Simulation summary

crystal  symmetry  system  theory  remark  result
titanium ditelluride (TiTe2)  P63mc, No. 186  two-dimensional structure, number of layers: 2  rVV10  -  mean density of states in a window of roughly ±0.2 eV centred on EF 0.503 states/eV per atom
LaScCu4  P6/mmm  (10-10) surface, 11.0 Å film  hybrid DFT (HSE06)  -  workfunction 3.89 eV
Y2ZrSb3  I4/mmm  Bi substituting for Sb (next to 2 Y and 4 Zr), 1 in 15  DFT (r2SCAN)  -  substitution energy E_sub 0.52 eV
RuPt5 intermetallic  P4/mmm, No. 123  (1 1 0) face, 5.8-Å-thick slab  hybrid DFT (HSE06)  -  computed band-gap energy 0.00 eV
HfTiNi intermetallic  Pnma, No. 62  -  hybrid DFT (HSE06)  -  computed band-gap energy 0.00 eV
Ba3Ge2Te6  I4/mmm, No. 139  neutral native Ba interstitial (Ba_i), supercell size: 33 atoms  DFT (PBEsol)  doubtful: the average over energy may be far from the value at the Fermi level itself, and can even change the other way  mean density of states in a window of roughly ±0.4 eV centred on EF 0.248 states/eV per atom
thallium copper zirconium sulfide (Tl2Cu2ZrS4)  C2/m, No. 12  (0 1 0) face, 3.7-Å-thick slab  r²SCAN+SOC  doubtful: it includes the strain energy of another functional's geometry  E_surf 0.36 J/m2
CaPt2Ga2  P4/nmm  neutral Pt-on-Ca antisite, 30-atom cell  hybrid DFT (HSE06)  -  mean density of states in a window of roughly ±0.4 eV centred on EF 0.319 states/eV per atom